Calculated properties

crystal  symmetry  case  method  remark  result
the transition state of the gas-phase protolysis Mo(CH2CHCH2)Cp(CO)2 + H2O2 → Mo(OOH)Cp(CO)2 + CH3CHCH2  -  singlet path  ωB97X-D3(BJ)  -  H-C distance (forming bond) 1.37 Å; H-C Mayer bond order (forming bond) 0.54
copper  Fm-3m  substitutional Ta-Ta pair on Cu sites, 108-atom host supercell  DFT (r2SCAN)  not checked against measurements; the interaction reaches far, so further shells and periodic images may matter; only an order of magnitude, with no vibrational entropy  log10 of the equilibrium pairing constant (the pairs' concentration over the product of the lone atoms', all per host atom, in dilute solution at 100 °C) 4.0; log10 of the equilibrium pairing constant (the pairs' concentration over the product of the lone atoms', all per host atom, in dilute solution at 400 °C) 2.8